gallium selenide, Se<sub>Ga</sub><sup>×</sup> in a sheet, 36 atoms/cell by PBEsol -> cell spin magnetic moment 1 μB, maximum spin magnetic moment on a single atom 0.167 μB
Ga<sub>2</sub>V<sub>3</sub>, (100) thin film, ≈10-Å-thick layer by PBEsol -> density of states within about 0.2 eV of the Fermi energy 0.932 states/eV per atom